At the r2SCAN level, heavily tin-doped 4H-SiC (P6_3mc) with 1.56% silicon-site substitution (7.6×10²⁰ cm⁻³) (uncharged dopants in a regular array, each on a hexagonal site next to 4 carbon atoms, r2SCAN lattice as before doping, 3m symmetry at the dopant, SOC ignored) (remark: not checked against measurements; another form is close in energy, and other methods may prefer it) shows a CB velocity ratio (doped/undoped, corrected for zone folding, at the E$_{F}$ expected for 1 e⁻ per dopant) of 1, a spectral weight of the unfolded conduction band at the level corresponding to one electron per dopant of 98 %, a contribution of tin orbitals to the conduction band at the hypothetical Fermi surface for one electron per dopant of 1.6 % and a site-projected conduction-band weight (replaced atom, before doping, at the level reached with one electron per dopant) of 1.2 %.

According to TASK on r²SCAN geometries, SiC (polytype 3C, space group F-43m, dopant Sb, C-site dopant occupancy 3.12%, concentration 1.5×10²¹ cm⁻³) (periodic charge-neutral doping, pristine r2SCAN lattice constants, SOC not included) (remark: not checked against measurements) has a zone-folding-corrected Fermi velocity ratio v$_{F}$(doped)/v$_{F}$(undoped band) of 1.01, a Fermi-surface spectral weight of the unfolded band of 74 %, a Sb character of the band at the Fermi surface of 5.8 % and a fraction of the band on the replaced host atom prior to doping, at the Fermi surface of 0.9 %.

At the TASK on r²SCAN geometries level, the F-43m phase of GaAs with Se-for-As substitution at 6.25% of the As positions (doping level 1.4×10²¹ cm⁻³) (periodic charge-neutral doping, pristine r2SCAN lattice constants, SOC not included) (remark: not checked against measurements) shows a zone-folding-corrected Fermi velocity ratio v$_{F}$(doped)/v$_{F}$(undoped band) of 0.97, a Fermi-surface spectral weight of the unfolded band of 91 %, a Se character of the band at the Fermi surface of 5.2 % and a fraction of the band on the replaced host atom prior to doping, at the Fermi surface of 2.4 %.

According to HSE06 on r²SCAN geometries, tungsten-doped R3m InGaZnO$_{4}$ with a dopant concentration of 1.4×10²¹ cm⁻³ (11.1% of the gallium sites) (gallium and zinc occupying different crystal layers, neutral dopant superlattice, r2SCAN cell parameters of the undoped host, site symmetry m (C$_{s}$), SOC excluded) (remark: not checked against measurements; another form is close in energy, and other methods may prefer it) has a zone-folding-corrected Fermi velocity ratio v$_{F}$(doped)/v$_{F}$(undoped band) of 1, a Fermi-surface spectral weight of the unfolded band of 96 %, a W character of the band at the Fermi surface of 2.4 % and a fraction of the band on the replaced host atom prior to doping, at the Fermi surface of 1.8 %.

At the r2SCAN level, diamond-structure Si (Fd-3m) in which B replaces 0.463% of the atoms (N_B = 2.3×10²⁰ cm⁻³) (periodic charge-neutral doping, pristine r2SCAN lattice constants, SOC not included) (remark: not checked against measurements) shows a zone-folding-corrected Fermi velocity ratio v$_{F}$(doped)/v$_{F}$(undoped band) of 0.99, a Fermi-surface spectral weight of the unfolded band of 99 %, a B character of the band at the Fermi surface of 0.9 % and a fraction of the band on the replaced host atom prior to doping, at the Fermi surface of 0.5 %.

At the TASK on r²SCAN geometries level, diamond-structure Si (Fd-3m) in which As replaces 1.56% of the atoms (N_As = 7.7×10²⁰ cm⁻³) (periodic charge-neutral doping, pristine r2SCAN lattice constants, SOC not included) (remark: not checked against measurements) shows a zone-folding-corrected Fermi velocity ratio v$_{F}$(doped)/v$_{F}$(undoped band) of 0.97, a Fermi-surface spectral weight of the unfolded band of 78 %, an As character of the band at the Fermi surface of 6.0 % and a fraction of the band on the replaced host atom prior to doping, at the Fermi surface of 1.6 %.

At the r2SCAN level, the F-43m phase of SiGe with C-for-Ge substitution at 6.25% of the Ge positions (doping level 1.5×10²¹ cm⁻³) (ordered alloy, periodic dopants in charge state q = 0, undoped lattice parameters from r2SCAN, w/o SOC) (remark: not checked against measurements) shows a CB velocity ratio (doped/undoped, corrected for zone folding, at the E$_{F}$ expected for 1 e⁻ per dopant) of 0.95, a spectral weight of the unfolded conduction band at the level corresponding to one electron per dopant of 87 %, a contribution of carbon orbitals to the conduction band at the hypothetical Fermi surface for one electron per dopant of 2.9 % and a site-projected conduction-band weight (replaced atom, before doping, at the level reached with one electron per dopant) of 3.2 %.

According to LAK on r²SCAN geometries, SiGe (F-43m) with Bi replacing 3.12% of the Si atoms (7.3×10²⁰ cm⁻³) (ordered alloy, periodic dopants in charge state q = 0, undoped lattice parameters from r2SCAN, w/o SOC) (remark: not checked against measurements; the band is ill-defined at some k-points; the mass is rough, as the band is strongly mixed) has a zone-folding-corrected Fermi velocity ratio v$_{F}$(doped)/v$_{F}$(undoped band) of 0.93.

At the HSE06 on r²SCAN geometries level, Al-doped Si$_{3}$Ge (P-4m2, 2.08% of Si sites substituted, 7.5×10²⁰ cm⁻³) (ordered alloy, periodic array of neutral dopants, site beside 2 Si and 2 Ge, at the undoped r2SCAN lattice, site symmetry mm2, no spin-orbit coupling) (remark: not checked against measurements; another form is close in energy, and other methods may prefer it) shows a zone-folding-corrected Fermi velocity ratio v$_{F}$(doped)/v$_{F}$(undoped band) of 0.99, a Fermi-surface spectral weight of the unfolded band of 91 %, an Al character of the band at the Fermi surface of 3.0 % and a fraction of the band on the replaced host atom prior to doping, at the Fermi surface of 1.4 %.

At the LAK on r²SCAN geometries level, 3C-SiC (F-43m) with Ga on 3.12% of the Si sites (1.5×10²¹ cm⁻³) (periodic array of neutral dopants, at the undoped r2SCAN lattice, no spin-orbit coupling) (remark: not checked against measurements) shows a zone-folding-corrected Fermi velocity ratio v$_{F}$(doped)/v$_{F}$(undoped band) of 0.95, a Fermi-surface spectral weight of the unfolded band of 76 %, a Ga character of the band at the Fermi surface of 6.2 % and a fraction of the band on the replaced host atom prior to doping, at the Fermi surface of 0.9 %.

At the TASK on r²SCAN geometries level, 3C-SiC (F-43m) with B on 3.12% of the C sites (1.5×10²¹ cm⁻³) (periodic array of neutral dopants, at the undoped r2SCAN lattice, no spin-orbit coupling) (remark: not checked against measurements; its carriers are neither clearly free nor bound) shows a band velocity relative to the undoped band's (corrected for the array's band folding, valence band, at the level that one hole per dopant would reach) of 0.97, a percentage of spectral weight left in the unfolded valence band at the level reached if each dopant contributed one hole of 62 %, a share of the band on B (valence band, at the level that one hole per dopant would reach) of 15 % and a share of the band on the replaced atom before doping (valence band, at the level that one hole per dopant would reach) of 2.3 %.

According to HSE06 on r²SCAN geometries, silicon-doped R3m InGaZnO$_{4}$ with a dopant concentration of 3.1×10²¹ cm⁻³ (25% of the gallium sites) (crystal with separate Ga and Zn layers, neutral dopants in a periodic supercell, undoped r2SCAN lattice parameters, without SOC) (remark: not checked against measurements) has a zone-folding-corrected Fermi velocity ratio v$_{F}$(doped)/v$_{F}$(undoped band) of 0.99, a Fermi-surface spectral weight of the unfolded band of 91 %, a Si character of the band at the Fermi surface of 2.9 % and a fraction of the band on the replaced host atom prior to doping, at the Fermi surface of 4.3 %.

At the r2SCAN level, SiGe (F-43m) with Pb on 3.12% of the Ge sites (7.3×10²⁰ cm⁻³) (ordered alloy, periodic array of neutral dopants, at the undoped r2SCAN lattice, no spin-orbit coupling) (remark: not checked against measurements) shows a CB velocity ratio (doped/undoped, corrected for zone folding, at the E$_{F}$ expected for 1 e⁻ per dopant) of 1, a spectral weight of the unfolded conduction band at the level corresponding to one electron per dopant of 96 %, a contribution of lead orbitals to the conduction band at the hypothetical Fermi surface for one electron per dopant of 2.1 % and a site-projected conduction-band weight (replaced atom, before doping, at the level reached with one electron per dopant) of 1.6 %.

At the r2SCAN level, SiC (polytype 3C, space group F-43m, dopant As, Si-site dopant occupancy 3.12%, concentration 1.5×10²¹ cm⁻³) (periodic charge-neutral doping, pristine r2SCAN lattice constants, SOC not included) (remark: not checked against measurements) shows a zone-folding-corrected Fermi velocity ratio v$_{F}$(doped)/v$_{F}$(undoped band) of 0.99, a Fermi-surface spectral weight of the unfolded band of 99 %, an As character of the band at the Fermi surface of 4.5 % and a fraction of the band on the replaced host atom prior to doping, at the Fermi surface of 2.3 %.

At the r2SCAN level, aluminum-doped R3m InGaZnO$_{4}$ with a dopant concentration of 3.1×10²¹ cm⁻³ (25% of the zinc sites) (crystal with separate Ga and Zn layers, neutral dopants in a periodic supercell, undoped r2SCAN lattice parameters, without SOC) (remark: not checked against measurements) shows a zone-folding-corrected Fermi velocity ratio v$_{F}$(doped)/v$_{F}$(undoped band) of 0.99, a Fermi-surface spectral weight of the unfolded band of 97 %, an Al character of the band at the Fermi surface of 0.9 % and a fraction of the band on the replaced host atom prior to doping, at the Fermi surface of 1.9 %.

According to LAK on r²SCAN geometries, InAs (F-43m) with Te on 3.12% of the As sites (5.6×10²⁰ cm⁻³) (periodic array of neutral dopants, at the undoped r2SCAN+rVV10 lattice, no spin-orbit coupling) (remark: not checked against measurements) has a zone-folding-corrected Fermi velocity ratio v$_{F}$(doped)/v$_{F}$(undoped band) of 1, a Fermi-surface spectral weight of the unfolded band of 99 %, a Te character of the band at the Fermi surface of 1.8 % and a fraction of the band on the replaced host atom prior to doping, at the Fermi surface of 1.2 %.

At the TASK on r²SCAN geometries level, Sn-doped Si$_{3}$Ge (P-4m2, 2.08% of Ge sites substituted, 2.5×10²⁰ cm⁻³) (ordered alloy, periodic dopants in charge state q = 0, undoped lattice parameters from r2SCAN, w/o SOC) (remark: not checked against measurements) shows a CB velocity ratio (doped/undoped, corrected for zone folding, at the E$_{F}$ expected for 1 e⁻ per dopant) of 1, a spectral weight of the unfolded conduction band at the level corresponding to one electron per dopant of 100 %, a contribution of tin orbitals to the conduction band at the hypothetical Fermi surface for one electron per dopant of 1.0 % and a site-projected conduction-band weight (replaced atom, before doping, at the level reached with one electron per dopant) of 0.9 %.

According to HSE06 on r²SCAN geometries, β-Ga$_{2}$O$_{3}$ (C2/m) with substitutional Tl_Ga at a concentration of 1.6×10²¹ cm⁻³ (4.17% of Ga sites) (neutral dopant in a periodic supercell, site coordinated by 6 O, undoped r2SCAN lattice parameters, C$_{s}$ site symmetry, without SOC) (remark: not checked against measurements) has a CB velocity ratio (doped/undoped, corrected for zone folding, at the E$_{F}$ expected for 1 e⁻ per dopant) of 0.91, a spectral weight of the unfolded conduction band at the level corresponding to one electron per dopant of 74 %, a contribution of thallium orbitals to the conduction band at the hypothetical Fermi surface for one electron per dopant of 21 % and a site-projected conduction-band weight (replaced atom, before doping, at the level reached with one electron per dopant) of 2.1 %.

According to r2SCAN, SiC (polytype 3C, space group F-43m, dopant Bi, Si-site dopant occupancy 6.25%, concentration 3.0×10²¹ cm⁻³) (periodic charge-neutral doping, pristine r2SCAN lattice constants, SOC not included) (remark: not checked against measurements) has a zone-folding-corrected Fermi velocity ratio v$_{F}$(doped)/v$_{F}$(undoped band) of 0.97, a Fermi-surface spectral weight of the unfolded band of 96 %, a Bi character of the band at the Fermi surface of 10 % and a fraction of the band on the replaced host atom prior to doping, at the Fermi surface of 4.7 %.

At the TASK on r²SCAN geometries level, SiC (polytype 3C, space group F-43m, dopant Ga, Si-site dopant occupancy 3.7%, concentration 1.8×10²¹ cm⁻³) (periodic charge-neutral doping, pristine r2SCAN lattice constants, SOC not included) (remark: not checked against measurements) shows a zone-folding-corrected Fermi velocity ratio v$_{F}$(doped)/v$_{F}$(undoped band) of 0.92, a Fermi-surface spectral weight of the unfolded band of 80 %, a Ga character of the band at the Fermi surface of 6.7 % and a fraction of the band on the replaced host atom prior to doping, at the Fermi surface of 1.0 %.

At the HSE06 on r²SCAN geometries level, ZnO:Sb (P63mc, [Sb] = 2.6×10²¹ cm⁻³, 6.25% of Zn sites) (periodic array of neutral dopants, at the undoped r2SCAN lattice, site symmetry 1, no spin-orbit coupling) (remark: not checked against measurements; another form is close in energy, and other methods may prefer it; its carriers are neither clearly free nor bound) shows a CB velocity ratio (doped/undoped, corrected for zone folding, at the E$_{F}$ expected for 1 e⁻ per dopant) of 0.81, a spectral weight of the unfolded conduction band at the level corresponding to one electron per dopant of 68 %, a contribution of antimony orbitals to the conduction band at the hypothetical Fermi surface for one electron per dopant of 12 % and a site-projected conduction-band weight (replaced atom, before doping, at the level reached with one electron per dopant) of 2.7 %.

At the LAK on r²SCAN geometries level, GaN (P63mc) with Sn on 2.78% of the Ga sites (1.2×10²¹ cm⁻³) (periodic array of neutral dopants, at the undoped r2SCAN lattice, no spin-orbit coupling) (remark: not checked against measurements) shows a zone-folding-corrected Fermi velocity ratio v$_{F}$(doped)/v$_{F}$(undoped band) of 0.93, a Fermi-surface spectral weight of the unfolded band of 79 %, a Sn character of the band at the Fermi surface of 9.0 % and a fraction of the band on the replaced host atom prior to doping, at the Fermi surface of 1.0 %.

At the LAK on r²SCAN geometries level, Ge-doped In$_{2}$O$_{3}$ (Ia-3, 9.5×10²⁰ cm⁻³, 3.12% of In sites substituted) (neutral impurity under periodic boundary conditions, site surrounded by 6 O, site-symmetry group -3, cell held at the undoped r2SCAN lattice, without spin-orbit coupling) (remark: not checked against measurements; another form is close in energy, and other methods may prefer it) shows a zone-folding-corrected Fermi velocity ratio v$_{F}$(doped)/v$_{F}$(undoped band) of 0.99, a Fermi-surface spectral weight of the unfolded band of 97 %, a Ge character of the band at the Fermi surface of 2.4 % and a fraction of the band on the replaced host atom prior to doping, at the Fermi surface of 1.8 %.

At the LAK on r²SCAN geometries level, β-Ga$_{2}$O$_{3}$ (C2/m) with substitutional Lu_Ga at a concentration of 3.2×10²¹ cm⁻³ (8.33% of Ga sites) (periodic supercell, dopant charge state q = 0, site next to 6 O, undoped r2SCAN cell parameters, SOC not included) (remark: not checked against measurements) shows a CB velocity ratio (doped/undoped, corrected for zone folding, at the E$_{F}$ expected for 1 e⁻ per dopant) of 0.99, a spectral weight of the unfolded conduction band at the level corresponding to one electron per dopant of 92 %, a contribution of lutetium orbitals to the conduction band at the hypothetical Fermi surface for one electron per dopant of 2.1 % and a site-projected conduction-band weight (replaced atom, before doping, at the level reached with one electron per dopant) of 4.0 %.